Simulation summary

We ran transition-state theory on r2SCAN+rVV10 on the reaction F* + H* → HF (ligand's removal by adsorbed hydrogen; following HF → F* + H*) on uncovered Ru(0001) surface (1.01 nm² cell) (remark: not checked against measurements) and found that its log10 of the rate constant of crossing the barrier in s⁻¹ (100 °C) is -3.3, its log10 of the rate constant of crossing the barrier in s⁻¹ (200 °C) is 0.3, its log10 of the rate constant of crossing the barrier in s⁻¹ (300 °C) is 2.6 and its log10 of the rate constant of crossing the barrier in s⁻¹ (400 °C) is 4.3.
When a vertical stack of monolayer WS₂ (top) and polar monolayer CuGaP₂Se₆ (bottom) (2×2 on 1×1 cells, the polar layer strained to fit, the polar layer's dipole towards WS2, which lies on its side with the Cu) is calculated with HSE06-D3(BJ) on r2SCAN+rVV10 geometries (remark: not checked against measurements), the electrostatic potential step (vacuum above minus below) is 0.330 V.
We ran r2SCAN with semicore states on an O atom (bonded to 4 In at 2.17 to 2.32 Å) in amorphous In-Zn mixed oxide with a molar In-to-Zn ratio of 1:1 (defect-free, quenched sample 2) (remark: such values missed their lab check; a learned potential made the glass) and found that its quadrupole coupling C_Q of ¹⁷O is -0.74 MHz.
When the reaction O-H* + SiH(NMe2)3 → O-SiH(NMe2)2* + HNMe2 (SiH(NMe2)3 = tris(dimethylamino)silane) at a full inhibitor layer of (dimethylamino)trimethylsilane (bound by SiMe3(NMe2) + H* → SiC3H9* + C2H7N; 2.8 per nm²), less one molecule per cell, on amorphous SiO2 with 4.1 OH per nm² (1.45 nm² cell) is calculated with r2SCAN+rVV10 (remark: not checked against measurements; one patch of a glass that a learned potential made; the by-product is still bonded; the slab has a lower form), the reaction energy (from the separated reactants to an intermediate that still holds the by-product) is -0.05 eV.